Computed values

Sr2Co5Cd5 (space group P-6m2) was studied in AM05, where its near-EF spin polarization equals -58.77 % and its maximum local spin moment equals 1.615 μB. Within PBEsol, Ta2Cr3NbC6 (space group Pmmm) is found to have a near-EF spin polarization of 39.67 % and a maximum local spin moment of 1.895 μB. Within PBEsol, V2STe2 (space group P-6m2) is found to have a near-EF spin polarization of -51.00 % and a maximum local spin moment of 1.040 μB. Sr2RhO2S2 (space group I4/mmm) was studied in PBEsol, where its near-EF spin polarization equals -46.86 % and its maximum local spin moment equals 0.518 μB.